Formula	System	Functional	Result
gaseous InMe2(O2CH)⁻	doublet, rearranged, anion of: (formato)dimethylindium	ωB97X-D3(BJ)	shortest d(In–C) 2.203 Å; shortest d(In–O) 2.211 Å
gaseous InMe2(nBu)⁻	doublet, anion of: butyldimethylindium	ωB97X-D3(BJ)	shortest centre–ligand In–C bond distance 2.230 Å; longest center-to-ligand In–C distance 2.238 Å; smallest carbon–indium–carbon angle 107 degrees; widest C–In–C angle 111 degrees
gaseous InMe2(dmp)⁺	doublet, cation of: (3-dimethylaminopropyl)dimethylindium (DADI)	ωB97X-D3(BJ)	shortest centre–ligand In–C bond distance 2.112 Å; longest center-to-ligand In–C distance 2.592 Å; r(In-N) 2.310 Å; smallest carbon–indium–carbon angle 98 degrees; widest C–In–C angle 149 degrees; smallest C–In–N bond angle 78 degrees
gaseous InCpMe	name: (cyclopentadienyl)(methyl)indium	ωB97X-D3(BJ)	shortest centre–ligand In–C bond distance 2.233 Å; longest center-to-ligand In–C distance 2.694 Å; C–In–Cp(centroid) angle 111 degrees
gaseous In(allyl)3⁻	doublet, anion of: tris(allyl)indium	ωB97X-D3(BJ)	shortest centre–ligand In–C bond distance 2.255 Å; longest center-to-ligand In–C distance 3.914 Å; allyl-In-allyl angle 86 degrees
gaseous InMe3(NCMe)⁺	doublet, cation of: (acetonitrile)trimethylindium	ωB97X-D3(BJ)	shortest centre–ligand In–C bond distance 2.102 Å; longest center-to-ligand In–C distance 2.598 Å; r(In-N) 2.340 Å; smallest carbon–indium–carbon angle 96 degrees; widest C–In–C angle 157 degrees; smallest C–In–N bond angle 91 degrees
gaseous InCp⁺	doublet, cation of: (cyclopentadienyl)indium	ωB97X-D3(BJ)	shortest centre–ligand In–C bond distance 2.946 Å; longest center-to-ligand In–C distance 2.971 Å
gaseous In(iPr)3⁺	doublet, cation of: triisopropylindium	ωB97X-D3(BJ)	shortest centre–ligand In–C bond distance 2.126 Å; longest center-to-ligand In–C distance 2.514 Å; smallest carbon–indium–carbon angle 98 degrees; widest C–In–C angle 161 degrees